First-principles data

crystal, symmetry, system, method, remark, result
GaAlPSb, R3m, -, DFT (PBE), -, formation energy -0.3 eV/atom
GeSi2N4(010) surface, P21/m, slab thickness = 7.5 Å, HSE06@PBE, -, calculated smallest direct gap 2.184 eV
CoNi2Si6, Immm, -, DFT-LDA, -, lattice constant a 3.760 Å; lattice constant b 5.322 Å; lattice constant c 11.26 Å; density 5.084 g/cm³; mean distance to the nearest neighbour 2.290 Å; shortest distance between two atoms 2.283 Å
TaW2Si6(100) surface, C2/m, slab thickness = 4.0 Å, r2SCAN meta-GGA, -, surface energy 2.2 J/m2
RuCoAl2(110) surface, P4/mmm, slab thickness = 6.2 Å, DFT (PBE), doubtful: it includes the strain energy of another functional's geometry, surface energy 2.2 J/m2
chalcopyrite GaAlP2, -, "neutral Va_Al, 32-atom supercell", PBE+D3(BJ), doubtful, net spin moment of the cell 0.056 μB; largest spin moment on one atom 0.010 μB
MoFeP(100) surface, Pnma, slab thickness = 8.8 Å, DFT (PBE), doubtful, mean distance to the nearest neighbour 2.285 Å; distance between the film's outermost nuclei 8.534 Å; shortest distance between two atoms 2.170 Å
Ti2AlN MAX phase, -, "S_N, on 1 of 8 sublattice sites", DFT (PBE), doubtful: it includes the strain energy of another functional's geometry, substitution energy 2.5 eV